Computed values

WSi2 (I4/mmm), F migration by the interstitial mechanism by DFT (r2SCAN) (remark: not checked against measurements) => migration barrier for diffusion within the (001) plane (without zero-point energy) 0.43 eV, migration barrier for diffusion within the (001) plane (with zero-point energy) 0.41 eV
NbSi<sub>2</sub> (niobium disilicide) (No. 180), diffusion of interstitial B by DFT (r2SCAN) (remark: not checked against measurements; by separate channels that join only at a higher energy) => migration barrier for diffusion within the (001) plane (without zero-point energy) 2.24 eV, migration barrier for diffusion within the (001) plane (with zero-point energy) 2.20 eV
TaB2 (P6/mmm), O migration by the interstitial mechanism by DFT (r2SCAN) (remark: not checked against measurements; the real crystal is probably full of vacancies, unlike this ideal one; a lower path may have been missed) => migration barrier for diffusion within the (001) plane (without zero-point energy) 0.91 eV, migration barrier for diffusion within the (001) plane (with zero-point energy) 0.87 eV
VSi<sub>2</sub> (vanadium disilicide) (No. 180), diffusion of interstitial Br, host Si pushed off its site and replaced by Br in the relaxed initial state by r2SCAN+rVV10 on rescaled r2SCAN geometries (remark: not checked against measurements; the lowest interstitial has a host atom off its site, which may take a high barrier to reach; in the undisturbed crystal it would dissolve less, bind to vacancies much more strongly and perhaps move faster; the small cell strains the saddle, raising its energy; by separate channels that join only at a higher energy) => migration barrier for diffusion within the (001) plane (without zero-point energy) 1.75 eV, migration barrier for diffusion within the (001) plane (with zero-point energy from r2SCAN) 1.75 eV